Calculated properties

We ran transition-state theory on r2SCAN+rVV10 on the reaction Si-Si + H2 → Si-H + H-Si of one molecule with one Si-Si bond in SiN:H (Si-rich, amorphous, H content 13 at.%, model Si52N56H16) (at one 2.43 Å bond picked as typical, with the attacked Si bonded to 1 H, 2 N and 1 Si, and the leaving Si to 3 N and 1 Si at angles of 91°, 98° and 145° to the bond) (remark: not checked against measurements; the glass is a bond-switching model; other bonds change too; no tunnelling or back reaction) and found that its log10 of the prefactor in s⁻¹ (including the zero-point term, 25 °C) is 11.7, its log10 of the rate constant in s⁻¹ (once the molecule is beside the bond, 400 °C) is -5.9, its log10 of the rate per bond in s⁻¹ (in equilibrium with the gas at 1 bar, 400 °C) is -10.6, its log10 of the prefactor in s⁻¹ (including the zero-point term, 400 °C) is 11.4, its log10 of the rate constant in s⁻¹ (once the molecule is beside the bond, 900 °C) is 1.2 and its log10 of the rate per bond in s⁻¹ (in equilibrium with the gas at 1 bar, 900 °C) is -3.3.
We ran transition-state theory on r2SCAN+rVV10 on the reaction Si-O + H2 → Si-H + H-O of one molecule with one Si-O bond in amorphous Si4O5N2 network (at one 1.65 Å bond picked for a low transition state and for a low product, with the attacked Si bonded to 2 O and 2 N, and the leaving O to 2 Si at an angle of 91° to the bond) (remark: not checked against measurements; a learned potential made the glass; other bonds change too; no tunnelling or back reaction) and found that its log10 of the prefactor in s⁻¹ (including the zero-point term, 25 °C) is 12.7, its log10 of the rate constant in s⁻¹ (once the molecule is beside the bond, 400 °C) is 6.3, its log10 of the rate per bond in s⁻¹ (in equilibrium with the gas at 1 bar, 400 °C) is -4.2, its log10 of the prefactor in s⁻¹ (including the zero-point term, 400 °C) is 12.4, its log10 of the rate constant in s⁻¹ (once the molecule is beside the bond, 900 °C) is 8.7 and its log10 of the rate per bond in s⁻¹ (in equilibrium with the gas at 1 bar, 900 °C) is 0.3.
We ran transition-state theory on r2SCAN+rVV10 on the reaction Si-CH3 + HBr → Si-Br + CH4 of one molecule with one Si-CH3 bond in organosilicate glass (SiCOH) with one methyl group to three Si (modelled as Si30C10O55H30) (at one 1.84 Å bond picked for a low transition state, with the attacked Si bonded to 3 O and 1 C, and the leaving C to 3 H and 1 Si at angles of 111°, 111° and 111° to the bond) (remark: not checked against measurements; the glass is a bond-switching model; no tunnelling or back reaction) and found that its log10 of the prefactor in s⁻¹ (including the zero-point term, 900 °C) is 12.6.
When the reaction Ge-Ge + HF → Ge-F + H-Ge of one molecule with one Ge-Ge bond in amorphous GeSe (at one 2.5 Å bond picked for a low product, with the attacked Ge bonded to 3 Se and 1 Ge, and the leaving Ge to 4 Ge at angles of 82°, 107° and 112° to the bond) is calculated with transition-state theory on r2SCAN+rVV10 (remark: not checked against measurements; a learned potential made the glass; no tunnelling or back reaction), the log10 of the prefactor in s⁻¹ (including the zero-point term, 900 °C) is 13.5.
When the reaction B-N + H2 → B-H + H-N of one molecule with one B-N bond in sp²-bonded amorphous BN (at one 1.51 Å bond picked for a low transition state and for a low product, with the attacked B bonded to 3 N, and the leaving N to 3 B at angles of 105° and 135° to the bond) is calculated with transition-state theory on r2SCAN+rVV10 (remark: not checked against measurements; the glass is a bond-switching model; no tunnelling or back reaction), the log10 of the prefactor in s⁻¹ (including the zero-point term, 900 °C) is 12.0.
We ran transition-state theory on r2SCAN+rVV10 on the reaction Si-CH3 + HBr → Si-Br + CH4 of one molecule with one Si-CH3 bond in porous organosilica glass (SiCOH) with Me/Si = 2/3 (simulation cell: Si27C18O45H54) (at one 1.84 Å bond picked as typical, with the attacked Si bonded to 3 O and 1 C, and the leaving C to 3 H and 1 Si at angles of 110°, 110° and 112° to the bond) (remark: not checked against measurements; the glass is a bond-switching model; no tunnelling or back reaction) and found that its log10 of the prefactor in s⁻¹ (including the zero-point term, 25 °C) is 11.9, its log10 of the rate constant in s⁻¹ (once the molecule is beside the bond, 400 °C) is -2.3, its log10 of the rate per bond in s⁻¹ (in equilibrium with the gas at 1 bar, 400 °C) is -7.0, its log10 of the prefactor in s⁻¹ (including the zero-point term, 400 °C) is 12.2, its log10 of the rate constant in s⁻¹ (once the molecule is beside the bond, 900 °C) is 3.9 and its log10 of the rate per bond in s⁻¹ (in equilibrium with the gas at 1 bar, 900 °C) is -1.5.
We ran transition-state theory on r2SCAN+rVV10 on the reaction Ge-Se + H2O → Ge-OH + H-Se of one molecule with one Ge-Se bond in amorphous GeSe2 network (at one 2.39 Å bond picked as typical, with the attacked Ge bonded to 4 Se, and the leaving Se to 2 Ge at an angle of 78° to the bond) (remark: not checked against measurements; a learned potential made the glass; the highest of 2 saddles; no tunnelling or back reaction) and found that its log10 of the prefactor in s⁻¹ (including the zero-point term, 25 °C) is 10.7, its log10 of the rate constant in s⁻¹ (once the molecule is beside the bond, 400 °C) is -0.8, its log10 of the rate per bond in s⁻¹ (in equilibrium with the gas at 1 bar, 400 °C) is -3.8, its log10 of the prefactor in s⁻¹ (including the zero-point term, 400 °C) is 10.2, its log10 of the rate constant in s⁻¹ (once the molecule is beside the bond, 900 °C) is 3.6 and its log10 of the rate per bond in s⁻¹ (in equilibrium with the gas at 1 bar, 900 °C) is -0.2.